Computed values

RuCr4 (#87)
functional: GGA-PBEsol
B_0: 291 GPa

Pd2CoSe4 (#12)
functional: PET-OMat-S (machine-learned potential)
Voigt–Reuss–Hill shear modulus: 26.72 GPa
aggregate Young's modulus Y (VRH): 73.00 GPa
frequency of the highest optical mode at Γ in the computed cell: 207.9 cm^-1
E_mix (ref. Pd3Se4 and Co3Se4, both C2/m): 16.29 meV atom⁻¹
Poisson's ratio (Voigt–Reuss–Hill average): 0.366
aggregate compressional wave velocity V_P: 4.075 km s⁻¹

Sn2In2Sr3 (#71)
functional: r²SCAN
formation enthalpy: -0.7 eV/atom

Zr2PS2 (#166)
functional: LDA
elastic constant C33: 70.42 GPa
elastic constant C44: 18.51 GPa
Poisson's ratio (Voigt–Reuss–Hill average): 0.255

Ga2AgRh2 (100) surface (#127), thickness t = 7.1 Å
functional: r²SCAN
mean density of states in a window of roughly ±0.2 eV centred on E_F: 0.493 states/eV per atom

Tl2ScSbTe4 (#10), mercury at the thallium position (site 1 of 2), 1 out of 8
functional: GGA-PBEsol
energy of substitution: 0.5 eV

Co4VTi3 (110) surface (#123), thickness t = 10.4 Å
functional: r²SCAN
remark: doubtful
mean density of states in a window of roughly ±0.2 eV centred on E_F: 0.624 states/eV per atom
spin polarization around the Fermi energy: 29.84 %
largest single-site spin moment (m_max): 1.714 Bohr magnetons

AlCaLiN2 (#14), indium at the calcium position, 1 out of 8
functional: r2SCAN+D3(BJ)-ATM
total spin moment per cell: 1 Bohr magnetons
largest single-site spin moment (m_max): 0.154 Bohr magnetons

Mg2PtPd3 (Cmmm), neutral Pd vacancy (next to 4 Mg, 4 Pd and 4 Pt), 36-atom cell
functional: HSE
mean density of states in a window of roughly ±0.4 eV centred on E_F: 0.311 states/eV per atom

PdAuAgIn (I-4m2), (100) surface, 6.2 Å film
functional: r²SCAN
mean density of states in a window of roughly ±0.2 eV centred on E_F: 0.341 states/eV per atom

Ti2ZrHfN4 (#166)
functional: MS-B86bl
mean density of states in a window of roughly ±0.4 eV centred on E_F: 0.375 states/eV per atom

CaCl2-type platinum(IV) oxide (100) surface, thickness t = 13.4 Å
functional: LDA
remark: doubtful: it includes the strain energy of another functional's geometry
specific surface energy: 2.1 J/m²

Rb2N3I (#127)
functional: PET-OMAD-S (machine-learned potential)
V/N: 26 Å3/atom

IrPd2Zn5 (I4/mmm), (100) surface, 3.9 Å film
functional: r²SCAN
work function: 4.3 eV

Mo4SSe5Te2 (P1), neutral S-on-Mo antisite (site 1 of 4), 24-atom cell
functional: r2SCAN+rVV10
remark: doubtful
calculated ε(lowest unoccupied) − ε(highest occupied): 0.159 eV

chalcopyrite copper indium diselenide (#122), zinc at the copper position, 1 out of 10
functional: vdW-DF3-opt1
calculated ε(lowest unoccupied) − ε(highest occupied): 0.000 eV